{"compound": "Al₂ScYO₆", "space_group": "R3, No. 146", "method": "DFT-PBE", "remark": "doubtful: it includes the strain energy of another functional's geometry", "energy of mixing from ScAlO3 and YAlO3 in the R32 structure [meV/atom]": -13.74}